Ca2Ru2Al intermetallic (Immm), (001) slab; DFT (r2SCAN); E_vac − EF 1.85 eV
CsCl-type LaZn(210) surface; DFT (PBE); E_vac − EF 3.05 eV
lanthanum rhodium silicide LaRh2Si2 (I4/mmm), (001) slab, alternative termination; DFT (r2SCAN); E_vac − EF 2.26 eV
Th5Sn4 intermetallic (P63/mcm), (10-10) slab; DFT (PBE); E_vac − EF 3.86 eV
lanthanum ruthenium silicide LaRuSi (P4/nmm), (001) slab; DFT (r2SCAN); E_vac − EF 2.32 eV
lanthanum rhodium germanide La3Rh4Ge4 (I4/mmm), (001) slab; DFT (r2SCAN); E_vac − EF 2.40 eV
B2 OsAl(110) surface; DFT (PBE); E_vac − EF 4.88 eV
La3Mg3Ni2Al intermetallic (P-62m), (10-11) slab, spin polarisation off; DFT (r2SCAN); E_vac − EF 3.17 eV
HfCd (P4/nmm), (001) surface; DFT (r2SCAN); E_vac − EF 3.62 eV
actinium rhodium boride AcRh3B (Pm-3m), (110) slab; r²SCAN+rVV10; E_vac − EF 3.29 eV
BaLu3Ir4 (P4/mmm), (001) surface; DFT (r2SCAN); E_vac − EF 1.69 eV
MoPt intermetallic (Pmma), (001) slab; r²SCAN+rVV10; E_vac − EF 5.24 eV
RbNi3Sn5 intermetallic (P6/mmm), (0001) slab, spin polarisation off; DFT (PBE); E_vac − EF 1.62 eV
ScCu2 intermetallic (I4/mmm), (103) slab; DFT (r2SCAN); E_vac − EF 3.87 eV
strontium thorium carbide Sr2ThC6 (I4/mmm), (110) slab; r²SCAN+rVV10; E_vac − EF 2.47 eV
Ta6CN2 (P-31m), (2-1-12) surface; DFT (r2SCAN); E_vac − EF 3.88 eV
lithium scandium carbide LiScC (P4/nmm), (001) slab; DFT (r2SCAN); E_vac − EF 3.46 eV
BaCa3Au4 (P2/c), (010) surface; DFT (PBE); E_vac − EF 2.25 eV
strontium rhodium germanide SrRhGe (Pnma), (101) slab; DFT (r2SCAN); E_vac − EF 2.12 eV
β-ThSi2(10-11) surface; DFT (PBE); E_vac − EF 3.79 eV
AuGa2 (Fm-3m), (331) surface; DFT (PBE); E_vac − EF 4.29 eV
DyRuSi (Pnma), (101) surface; DFT (r2SCAN); E_vac − EF 2.98 eV
tungsten aluminum boride WAlB (Cmcm), (150) slab; DFT (r2SCAN); E_vac − EF 4.56 eV
Hf2ReAu intermetallic (Fm-3m), (110) slab; r²SCAN+rVV10; E_vac − EF 4.36 eV